Formula, Symmetry, Functional, Remark, Energy of mixing from Rh3PtAl4 and Ir3PtAl4 in the Pmmm structure [meV/atom]
orthorhombic Ir3Rh3Pt2Al8, Fmm2, r²SCAN+SOC, doubtful: it includes the strain energy of another functional's geometry, 1.196